compound  symmetry  case  theory  remark  result
initially bare Ir(111), after adsorbing 11.8 N per nm²  -  reaction N(g) → N(surface), 0.76 nm² cell  r2SCAN+rVV10  this method missed its lab check  ΔE_r averaged over coverage from 0 to this value -4.33 eV
the reaction SiF2I2* → SiFI2* + F* on Si-terminated PtSi(011) (axes b < a < c)  -  -  harmonic transition-state theory on RPBE//rev-vdW-DF2  a lower path, on which other bonds change too, may exist; further bonds break past the saddle; the reactant is unbound in this method, so this means little  base-10 logarithm of the forward reaction rate constant in s⁻¹ at 200 °C 4.7; base-10 logarithm of the forward reaction rate constant in s⁻¹ at 300 °C 6.1; base-10 logarithm of the forward reaction rate constant in s⁻¹ at 400 °C 7.1
cyclo[CH(SiH)CHCHCHCH] adsorbed on Si-terminated C49-TiSi2(021) (axes a < c < b)  -  -  RPBE//rev-vdW-DF2  the same calculation in rev-vdW-DF2 missed its lab check  formation energy relative to SiH4(g), CH4(g) and H2(g) 6.42 eV
Si vacancy close to the SiO2/4H-SiC interface, SiO2 covering both polar faces of the 4H-SiC  -  1.3 Å into the 4H-SiC from interface 2, the C face, (000-1), of 4H-SiC against SiO2, at a site bonded to 4 C  HSE06  one site in one model; one charge is only metastable; the defect moves or rebonds away from this site; this method missed its lab check  Franck–Condon level for -1 → -2 above the valence band top of 4H-SiC 3.98 eV; ionic relaxation energy in charge state -2 after a vertical transition from charge state -1 0.49 eV; Franck–Condon level for -2 → -1 above the valence band top of 4H-SiC 2.56 eV; ionic relaxation energy in charge state -1 after a vertical transition from charge state -2 0.94 eV; mass-weighted displacement ΔQ between charge states -1 and -2 1.5 amu^½ Å
tetragonal TiAl  No. 123  (111) SESF, with a shift of 1/6[11-2] on each of two neighbouring planes  r2SCAN  rough  normal displacement across the fault (positive for expansion) -0.02 Å
hexagonal GaN  -  vacancy–F defect pair (V_Ga–F_N), charge +2, spin 3/2, about Cs symmetry, nucleus: F with 3 Ga at 2.09 to 2.14 Å, part of the defect, 3.56 Å from the atom with the most spin  HSE06  a state with opposed spins is lower; the ground state is unsure  local spin population from Voronoi analysis 0.007 electrons; N_p↑ − N_p↓ in the atom's PAW sphere 0.003 electrons
gas-phase dissociation TiF4(NCMe) → TiF3(NCMe) + F  -  NCMe: acetonitrile  ωB97M-V//ωB97X-D3(BJ)  not checked against measurements  bond dissociation energy at 0 K 5.24 eV
W(110) with 3.5 F/nm² on the terrace  -  etch step *WF3 + *F → WF4(g) (the W is an adatom, and takes F from the terrace), 1.13 nm² cell  transition-state theory on r2SCAN+rVV10  not checked against measurements; the products lie above the transition state  decimal logarithm of the rate constant for surmounting the barrier (s⁻¹) at T = 25 °C -4.3; decimal logarithm of the rate constant for surmounting the barrier (s⁻¹) at T = 250 °C 3.1; decimal logarithm of the rate constant for surmounting the barrier (s⁻¹) at T = 600 °C 7.0
CaO in the rock-salt structure  -  stress-free, space group Fm-3m, pseudocubic axes a ≤ b ≤ c, single domain at 0 K and fixed strain  LDA  this method missed its lab check  zero-frequency relative permittivity along a 14.9; ε_b(0) 14.9; static permittivity ε_c 14.9
ZrO2, polar orthorhombic phase (Pca21)  -  (011) film at +2% biaxial strain, single domain, axis 1 the long one and 3 along the polarization as counted from fluorite  LDA  not checked against measurements  C44 84 GPa; C55 80 GPa; C66 118 GPa
O_i point defect near the interface of a-HfO2 on a-InGaZnO4  -  0.5 Å into the amorphous HfO2 from interface 1, bonded to 1 O + 1 Zn at charge +2, bonded to 1 Hf + 1 In + 1 Zn at charge -2, Fermi level at the VBM of amorphous InGaZnO4, against O2 molecules  HISS  one site in one model; not checked against measurements  formation energy (q = 0) 0.37 eV
8-formula-unit perovskite SrTiO3 cell containing 1 Al in place of Ti and 1 H on interstitial sites  -  lowest arrangement found, stress-free, space group P1  PBEsol  not checked against measurements  lowest optical phonon frequency at q = 0 (41-atom cell, no non-analytic correction) 30 cm-1; maximum optical phonon frequency at Γ (41-atom cell, LO–TO splitting neglected) 3272 cm-1
model SiOCH: methylated a-SiO2, 2.8 Si-CH3 nm⁻², 1.4 OH nm⁻²  -  triethylaluminium adsorbed, 1.45 nm² cell  r2SCAN+rVV10  not checked against measurements; one patch of a glass that a learned potential made; the slab may have a lower form  adsorption energy of the intact molecule, negative when bound -1.10 eV
bare Ru(0001) slab  -  reaction HfCl4 → HfCl3* + Cl* at a full inhibitor layer of methanesulfonic acid (bound by MeSO3H → CH3SO3* + ½ H2; 5.7 per nm²), 1.57 nm² cell, gas at 10 Pa  transition-state theory on optB88-vdW//r2SCAN+rVV10  not checked against measurements; from a constrained structure, not a true saddle; includes a rearrangement of the surface; the inhibitors move aside, over an unknown barrier; the top may be a constrained point on the way into the layer; with estimated vibrations  base-10 logarithm of the unimolecular rate constant from the adsorbed state in s⁻¹ at 250 °C -2.8
Al3Sc  Pm-3m  Ge on Al's site  PBEsol on r2SCAN geometries  not checked against measurements  Ge impurity formation energy, referenced to bulk Ge and bulk Al 0.12 eV
monoclinic InGaZnO4  No. 10  vacancy–vacancy defect pair (V_O–V_In), Ga and Zn ordered in rows, charge 0, spin 1/2, on the In site with 6 O at a mean 2.19 Å and the O site with 3 In and 1 Zn at a mean 2.12 Å, about Cs symmetry, nucleus: Ga with 5 O at 1.86 to 2.22 Å, 4.61 Å from the atom with the most spin, mean of 2 alike  HSE06  the isotropic part lacks core polarization  isotropic hf interaction constant a of ⁶⁹Ga -2.75 MHz; ⁶⁹Ga anisotropic hyperfine parameter b (A∥ = a + 2b) 0.26 MHz
bare TiN(100)  -  reaction [C6H5S]* + Ru(tmm)(CO)3 → [C6H5S]Ru(tmm)(CO)2* + CO (Ru(tmm)(CO)3 = tricarbonyl(trimethylenemethane)ruthenium) at a full inhibitor layer of benzenethiol (bound by PhSH → C6H5S* + ½ H2; 2.8 per nm²), 1.78 nm² cell  optB88-vdW//r2SCAN+rVV10  not checked against measurements; the separated products may be too high  overall reaction energy, separated reactants to separated products 0.61 eV
intermediate in the gas-phase ligand-exchange reaction HfF4 + SiH2Cl2 → HfHF3 + SiHCl2F  -  singlet, with both the old and the new bonds  ωB97X-D3(BJ)  -  Si–F separation for the bond created by the reaction 1.68 Å; bond order (Mayer) of the Si–F bond formed on going from reactants to products 0.87
gas-phase reaction CuCp(CNMe) → CuCp + CNMe  -  CNMe: methyl isocyanide  CCSD(T)//PBE0-D3(BJ)  -  bond dissociation enthalpy (BDE) at 298 K 229.3 kJ/mol
diamond cubic Si  Fd-3m  Ge on Si's site next to N on Si's site, in its lowest form at each charge  r2SCAN  -  (0/-) charge transition level above the VBM 0.62 eV; pressure dependence of the (0/-1) level above E_V, d(E_T − E_V)/dP -16 meV/GPa; pressure coefficient of E_C − ε(0/-1) -2 meV/GPa
Ta(NH3)I4* → Ta(NH2)(HI)I3* on the N-terminated ε-TaN(10-11) surface  -  -  harmonic transition-state theory on r2SCAN+rVV10//rev-vdW-DF2  the same calculation in rev-vdW-DF2 missed its lab check on barriers; only an estimate, as no saddle converged  base-10 logarithm of the forward reaction rate constant in s⁻¹ at 200 °C -7.1; base-10 logarithm of the forward reaction rate constant in s⁻¹ at 300 °C -3.6; base-10 logarithm of the forward reaction rate constant in s⁻¹ at 400 °C -1.0; log10 of the reverse rate coefficient in s⁻¹ at 300 °C 5.6
F⁻ + Mo channel in DEA to gaseous MoF  -  -  B2GP-PLYP-D3(BJ)//ωB97X-D3(BJ)  not checked against measurements  thermochemical threshold at 0 K 1.48 eV
amorphous indium zinc oxide with an atomic In:Zn ratio of 1:2  -  In atom (bonded to 5 O at 2.06 to 2.23 Å), defect-free, quenched sample 2  r2SCAN with semicore states  such values missed their lab check, which had only other elements; a learned potential made the glass  ¹¹⁵In quadrupolar coupling constant C_Q -127 MHz
β-Si3N4(0001) with 6.0 NH2 and 6.0 NH per nm²  -  N atom (in C6H20N4Ta; bonded to 2 H and Ta; accepting an H bond from N) of the adsorbed product of the step N-Ta(NMe2)4* + NH3 → N-Ta(NH2)(NMe2)3* + HNMe2 (earlier: Ta(NMe2)5 binds at N-H and loses NMe2 as HNMe2), coverage 0.67 per nm²  HSE06 ΔSCF on r2SCAN+rVV10 geometries  not checked against measurements; the product may have lower forms  ΔE_B(N 1s) relative to N bound to 3 H in NH3(g) -3.61 eV
amorphous HfO2 with 6.7 OH per nm²  -  reaction O-H* + ZrCp(NMe2)3 → O-Zr(C5H5)(NMe2)2* + HNMe2 (first ligand exchange), 1.19 nm² cell  r2SCAN+rVV10  this method missed its lab check on barriers; a barrierless path may exist; one patch of a glass that a learned potential made; other bonds change too  backward barrier from the adsorbed products 0.58 eV; overall reaction barrier, maximum energy rise from any state to a subsequent state, including product desorption 0.63 eV
the gas-phase reaction RuCpEt(CO)2 + HF → RuEtF(CO)2 + CpH  -  -  PBE0-D3(BJ)  not checked against measurements; the saddle lies below the separated products; the barrier from the reactants' complex may be much higher  H_TS − ΣH(separated reactants) at 298 K, one step 91.9 kJ/mol; entropy change from separated reactants to the transition state of one step (298 K, 1 bar) -143 J/(mol K)
amorphous In2O3  -  In atom (bonded to 5 O at 2.07 to 2.24 Å), defect-free, quenched sample 3  HSE06 on r2SCAN geometries  such values missed their lab check, which had only other elements; a learned potential made the glass  ¹¹⁵In quadrupolar coupling constant C_Q 332 MHz
the aqueous cleavage of the Ge-S bond of Ge(OH)3-SGeH3 (a cluster model of sulfur-passivated germanium) by HF2⁻  -  3 further explicit waters, etchant at 1 mol/L, associative path  r2SCAN-D4/SMD//B3LYP-D4  this method missed its lab check  relative Gibbs energy of the pre-reactive complex (25 °C, separated reactants as zero) -4.4 kJ/mol; Gibbs energy of activation Δ‡G for TS1 measured from the isolated reactants (formation of the Ge-F bond, 25 °C) 35.9 kJ/mol; ΔG_IM relative to the sum of the isolated reactants (adduct intermediate, T = 25 °C) 13.5 kJ/mol; free energy of the second transition state (Ge–S bond breaking) relative to the isolated reactants at 25 °C 49.9 kJ/mol; free energy of the product complex with respect to the isolated reactants at 25 °C 2.9 kJ/mol
SiF3CH3 adsorbed on Mo/Si-terminated tetragonal MoSi2(110)  -  -  optB88-vdW//rev-vdW-DF2  the same calculation in rev-vdW-DF2 missed its lab check  binding energy to the surface (negative if bound) -0.49 eV; ΔE_f [CH4(g)/SiH4(g)/HF(g)/H2(g) reference] -4.51 eV
splitting of chemisorbed SiCl3F into adsorbed SiCl2F and a chlorine adatom on Si-terminated Mo5Si3(110)  -  -  harmonic transition-state theory on RPBE//rev-vdW-DF2  -  log10 of the reverse rate constant in s⁻¹ at 300 °C, per site at unit coverages -1.7; base-10 logarithm of the reactive sticking coefficient at 300 °C -13.4
the gas-phase dissociative ionization e⁻ + BH2(OSiMe3) → BH(OSiMe3)⁺ + H + 2 e⁻  -  -  r2SCAN-D4//ωB97X-D3(BJ)  not checked against measurements  thermochemical threshold at 0 K 9.92 eV
p(2×1)-O/Mo(110) (0.5 ML, threefold hollow)  -  surface Mo atom (bonded to O and 10 Mo, and to O of the adsorbate; 1.2 Å below the adsorbate-free surface's top heavy atom; one of 2 alike) beside reacted hexafluoroacetylacetone (enol) (split into C5HF6O2 (on Mo) and H (on O)), coverage 0.89 per nm²  r2SCAN on r2SCAN+rVV10 geometries  other products may be lower  Bader charge on Mo in the ground state 0.51 e; Mo Bader charge (core-hole state, incl. hole charge) 0.07 e; difference between the highest and lowest initial-state Mo 3d5/2 shifts of like atoms 0.09 eV